DFT results

[r2SCAN+rVV10] Sn₃SrI₈ [R3̄m]: CBM effective mass = 0.44 m₀
[r2SCAN+rVV10] C₄H₉NO₂ [C2/c]: CBM effective mass = 7.10 m₀
[r2SCAN+U] ludwigite-type Ni₅SnO₁₀B₂ [Pnma]: CBM effective mass = 0.50 m₀
[DFT (r2SCAN)] CuLiF₄ [C2/m]: CBM effective mass = 1.60 m₀
[r2SCAN+rVV10] PuY₃Rb₄Se₈ [R3̄m]: CBM effective mass = 11.00 m₀
[DFT (r2SCAN)] SrCuHF₆ [P1̄]: CBM effective mass = 8.70 m₀
[r2SCAN+rVV10] PbBa₃Cl₈ [I4/mmm]: CBM effective mass = 1.10 m₀
[r2SCAN+U+rVV10] NiKAsCl₆ [P312]: CBM effective mass = 19.00 m₀